Computed values

## ScPtAl (P-62m, No. 189), on the lattice of ScPtGa
vdW-DF-cx results
calculated band-gap energy: 0.00 eV

## SnCd3SeTe3 (R3m, No. 160), on the lattice of SnGe3SeTe3
HSE results
calculated band-gap energy: 0.00 eV

## ordered Sn0.5Ge0.5O2 (Pmmm, No. 47), +4.5% uniaxial strain along [100]
HSE results
calculated band-gap energy: 2.44 eV

## Ti2Pt2GeSi (R3m, No. 160), -2% biaxial strain in the (0001) plane
HSE results
calculated band-gap energy: 1.59 eV